boundary diffusion of Cl in hcp Ru along the (11-22)[1-100] symmetric tilt boundary by DFT (PBEsol) (remark: the same calculation in r2SCAN missed its lab check) -> Em of the Cl–vacancy complex on Ru sites, ∥ [1-100] 2.96 eV, Em of the Cl–vacancy complex on Ru sites, ∥ [11-2-3] 2.16 eV, migration energy of the Cl interstitial or interstitialcy along [1-100] 2.37 eV, migration energy of the Cl interstitial or interstitialcy along [11-2-3] 1.60 eV